Computed values

[transition-state theory on rev-vdW-DF2//r2SCAN+rVV10] bare Mo(110), bis(tert-butylimido)bis(dimethylamido)molybdenum adsorbed on a full inhibitor layer of butylphosphonic acid (bound by BuPO3H2 → PC4H10O3* + ½ H2; 5.9 per nm²), 1.54 nm² cell, gas at 10 Pa (remark: not checked against measurements; with estimated vibrations): log10 θ_mol,eq (fractional, non-reactive) at 250 °C = -11.7
[r²SCAN] Ir (Fm-3m), in shear on (111) along [1-10], other stresses relaxed: lowest phonon frequency at 10.5% shear strain (small-supercell wavevectors, translational modes excluded, negative if imaginary) = 1.35 THz
[r2SCAN+rVV10 with PBEsol's Born charges and ε∞] perovskite CaTiO3 with 4 Y for Ca and 4 Al for Ti in 8 formula units, one quasi-random cell, stress-free, space group P1, pseudocubic axes a ≤ b ≤ c, single domain at 0 K and fixed strain (remark: this method missed its lab check; the perovskite cell's tilts and polarity may come from its cation order; the cell is polar, so this may be a frozen ferroelectric's response; r2SCAN+rVV10 overestimates undoped CaTiO3's permittivity): isotropic average of the static dielectric tensor = 33.6, static relative permittivity along the a axis = 36.2, static relative permittivity along the b axis = 34.0, εc(0) = 30.7
[ωB97M-V//ωB97X-D3(BJ)] the gas-phase dissociation Hf(NMe2)3(OiPr)⁺ → Hf(NMe2)2(OiPr) + NMe2⁺ (remark: not checked against measurements; a ground state's spin is unsure; the ion is taken intact, though it has a lower isomer): ΔE_diss(0 K) = 5.95 eV
[r2SCAN+rVV10] (0001)-oriented β-Si₃N₄ with 6.0 NH₂ and 6.0 NH surface species per nm², band of the antisymmetric deformation of CH3 bonded to Si (4 modes per cell) at the reacting site after the step N-H* + SiMe2(NMe2)2 → N-SiMe2(NMe2)* + HNMe2, supercell cross-section 1.5 nm² (remark: such values missed their lab check in r2SCAN+rVV10; the product may have lower forms): intensity-weighted band center in the harmonic approximation = 1453 cm-1, vibrational wavenumber in the harmonic approximation with hydrogen exchanged for deuterium = 1045 cm-1
[HSE] Fe on S's site in free-standing monolayer 2H-MoS2 (remark: such sites, shapes and spins missed their lab check): nearest-neighbor Fe–Mo distance in charge state -1 = 2.61 Å, net Bader charge of Fe in the -1 charge state = 0.52 e
[r2SCAN+rVV10] Si(nPr)Cl3 adsorbed on bare Co(0001), coverage 1.19 per nm², reacted: split into SiC3H7Cl (on Co) and 2 × Cl (on Co), 2 Si-Cl bonds opened (remark: this method missed its lab check; other products may be lower): adsorption energy of the reacted state relative to the gas-phase molecule (negative if exothermic) = -2.73 eV
[HSE06 ΔSCF on r2SCAN+rVV10 geometries] amorphous SiO₂ with 4.1 OH groups/nm², C atom (in C8H18MoN2; bonded to N and 3 C; C-N 1.45 Å, C-C 1.53 Å) of the adsorbed product of the step O-H* + O-Mo(NtBu)2(NMe2)* → (O)2Mo(NtBu)2* + HNMe2 (earlier: Mo(NtBu)2(NMe2)2 binds at O-H and loses NMe2 as HNMe2), adsorbate coverage of 0.69 per nm² (remark: its lab check passed, but had no case like this; one small patch, and a learned potential made the glass; the surface is metastable, as it has a lower form; the product may have lower forms): C 1s core-electron binding energy (CEBE) from the adsorbate-free substrate's vacuum level on a scale anchored to one measured line = 291.30 eV
[harmonic transition-state theory on rev-vdW-DF2] surface reaction Al(N(CH₃)₂)3Cl(ads) → Al(N(CH₃)₂)2Cl(ads) + N(CH₃)₂(ads) on RhAl(110) with mixed Al/Rh termination (remark: this method missed its lab check on barriers; the barrier may be too low, as DFT didn't follow the whole path): log10(kf/s⁻¹) at 200 °C = 5.5, log10(kf/s⁻¹) at 300 °C = 6.8, log10(kf/s⁻¹) at 400 °C = 7.7, log10 kb (s⁻¹ per site, unit coverages) at 300 °C = 1.9
[HSE] InGaZnO4 (P2/m), N on O's site next to a vacancy of In, with its cations ordered, in its lowest form at each charge (remark: the supercell may bias an open shell's anisotropy; not checked against measurements): formation energy change ΔE_form of the defect in charge state 0 for a -1.5% hydrostatic change in cell volume = 127 meV, formation energy change ΔE_form of the defect in charge state 0 for a +1.5% hydrostatic change in cell volume = -160 meV, E_form(ε_biax = -2%) − E_form(ε_biax = 0), (001) plane, q = 0 = -307 meV, E_form(ε_biax = +2%) − E_form(ε_biax = 0), (001) plane, q = 0 = 86 meV, strain-induced shift in formation energy for charge state q = 0, uniaxial stress along [100], ε = -1% = -19 meV, strain-induced shift in formation energy for charge state q = 0, uniaxial stress along [100], ε = +1% = 6 meV
[HSE] oxygen vacancy near the SiO₂/Si(111) interface, 2.5 Å from interface 2 in a-SiO₂, coordinated by 2 Si (remark: one site in one model; a metastable level; a lower state of another sort isn't counted; this method missed its lab check; includes rebonding): mass-weighted structural difference between the equilibrium geometries in charge states +2 and +1 = 6.9 amu^½ Å
[r2SCAN+rVV10] AlN(10-10), with one NH2 on each top Al and one H on each top N, after replacing 2.2 NH2 per nm² by Cl, 0.93 nm² cell: VBM of the upper half of the slab vs. vacuum = -5.94 eV, lowest unoccupied eigenvalue of the upper half of the slab, aligned to the vacuum level = -1.50 eV